Crystal  Symmetry  System  Method  Remark  ΔE_f [eV]
trigonal Bi2Se  P-3m1, #164  neutral vacancy on the bismuth sublattice (VBi) (site 2 of 4), 36-atom cell, Se-rich  MACE-MPA-0 (machine-learned potential)  -  1.30
monoclinic Si4TaTi  P2_1/m, #11  neutral vacancy on the titanium sublattice (VTi), 24-atom cell, from the pure elements  DFT (PBEsol)  doubtful: it includes the strain energy of another functional's geometry  2.13
rhombohedral Cd3Hg2S5  R3m, #160  neutral sulfur-on-mercury antisite (SHg) (site 2 of 2), 30-atom cell, from the pure elements  r2SCAN+D4  doubtful: it includes the strain energy of another functional's geometry  2.24
Na2H  P-3m1  neutral H vacancy, 27-atom cell, H-rich  optB88-vdW  doubtful: it includes the strain energy of another functional's geometry  0.54
trigonal SSe3Ta2  P3m1, #156  neutral vacancy on the sulfur sublattice (VS), 24-atom cell, from the pure elements  PBE+D3(BJ)  -  3.56
Zn3InAlO6  R3m  neutral O interstitial, 33-atom cell, from the pure elements  DFT (PBEsol)  -  1.67
tetragonal LaSiY  I4/mmm, #139  neutral vacancy on the yttrium sublattice (VY), 30-atom cell, from the pure elements  DFT (PBE)  doubtful: it includes the strain energy of another functional's geometry  -0.02
rhombohedral PdZn  R-3m, #166  neutral zinc-on-palladium antisite (ZnPd), 32-atom cell, Pd-rich  DFT-LDA  doubtful  1.31
ScYN2  P4/mmm  neutral N vacancy (next to 4 Sc and 2 Y), 32-atom cell, from the pure elements  DFT-LDA  doubtful: it includes the strain energy of another functional's geometry  4.08
NbS3Se3W2  -  neutral vacancy on the selenium sublattice (VSe) (next to 3 W) in a sheet, 27-atom cell, from the pure elements  RPBE  doubtful: it includes the strain energy of another functional's geometry  2.01
RbKBa6  P-6m2  neutral Ba vacancy (site 2 of 2), 24-atom cell, from the pure elements  DFT (r2SCAN)  -  0.79
A15 Nb3Ga  Pm-3n  neutral H interstitial, 32-atom cell, Nb-rich  DFT (r2SCAN)  -  -0.33
trigonal Cd2S2SeZn  P3m1, #156  neutral vacancy on the sulfur sublattice (VS) (site 3 of 4), 36-atom cell, from the pure elements  PET-OMat-S (machine-learned potential)  -  2.61
tetragonal AsGa2Sb  P-4m2, #115  neutral antimony-on-arsenic antisite (SbAs), 32-atom cell, from the pure elements  DFT-LDA  -  0.35
Cu2Sb  P4/nmm  neutral Sb vacancy, 24-atom cell, Sb-rich  SCAN  doubtful: it includes the strain energy of another functional's geometry  1.86
hexagonal MoN2Ti  P6_3/mmc, #194  neutral titanium-on-molybdenum antisite (TiMo), 32-atom cell, from the pure elements  DFT (PBEsol)  -  -1.83
monoclinic As2BaPd2  P2/m, #10  neutral vacancy on the arsenic sublattice (VAs), 30-atom cell, from the pure elements  DFT (PBE)  doubtful: it includes the strain energy of another functional's geometry  1.23
hexagonal C2HfSi  P6_3mc, #186  neutral silicon-on-carbon antisite (SiC) (next to 1 Hf and 3 Si), 32-atom cell, from the pure elements  LAK  doubtful: it includes the strain energy of another functional's geometry  1.41
rhombohedral CGeSiSn  R3m, #160  neutral tin-on-silicon antisite (SnSi), 28-atom cell, from the pure elements  DFT (PBE)  doubtful: it includes the strain energy of another functional's geometry  1.53
trigonal tellurium  P3_221, #154  neutral copper interstitial (Cu_i), 27-atom cell, from the pure elements  PBE+D3(BJ)  doubtful  0.94
Si6C5Ge  P1  neutral Si vacancy (site 4 of 6), 36-atom cell, from the pure elements  DFT (PBE)  doubtful: it includes the strain energy of another functional's geometry  4.03
monoclinic AlBe4Cu  Cm, #8  neutral copper-on-beryllium antisite (CuBe) (12-fold site), under -4.5% of biaxial strain in the (110) plane, 36-atom cell, from the pure elements  DFT (PBE)  -  -0.10
orthorhombic GeO8SiSn2  Cmm2, #35  neutral vacancy on the oxygen sublattice (VO) (site 2 of 4), 24-atom cell, from the pure elements  DFT (PBEsol)  -  4.25
tetragonal potassium tetrafluoronickelate(II) (K2NiF4)  I4/mmm, #139  neutral vacancy on the nickel sublattice (VNi), 28-atom cell, from the pure elements  DFT (PBE)  doubtful  2.49